Compound  Space group  Method  Remark  ΔE_mix vs. P3m1 SrAlSiH and P3m1 SrGaSiH [meV per atom]
Sr2AlGaSi2H2  Pm  LDA  doubtful: it includes the strain energy of another functional's geometry  1.910
Sr4AlGa3Si4H4  P3m1  PBEsol  -  1.533
Sr4Al3GaSi4H4  P3m1  PBEsol  -  1.438